Simulation summary

wurtzite aluminium nitride, boron-yttrium pair (B_Al–Y_Al) by r2SCAN meta-GGA -> minimum computed energy of the pair at 4.37 Å relative to the pair at its shortest separation (total charge 0) 0.46 eV
monoclinic zirconium(IV) oxide, titanium-vacancy pair (Ti_Zr–V_O) by r2SCAN meta-GGA -> minimum computed energy of the pair at 4.91 Å relative to the pair at its shortest separation (total charge +2) 0.39 eV, minimum computed energy of the pair at 5.02 Å relative to the pair at its shortest separation (total charge +2) 0.44 eV
alpha-gallium mononitride, germanium-oxygen pair (Ge_Ga–O_N) by r2SCAN meta-GGA -> minimum computed energy of the pair at 3.23 Å relative to the pair at its shortest separation (total charge +2) -0.43 eV, minimum computed energy of the pair at 3.73 Å relative to the pair at its shortest separation (total charge +2) -0.49 eV, minimum computed energy of the pair at 3.74 Å relative to the pair at its shortest separation (total charge +2) -0.48 eV, minimum computed energy of the pair at 4.54 Å relative to the pair at its shortest separation (total charge +2) -0.52 eV
4H-carborundum, complex of gallium on the silicon site and vanadium on the silicon site by r2SCAN meta-GGA -> minimum computed energy of the pair at 4.36 Å relative to the pair at its shortest separation (total charge 0) 0.27 eV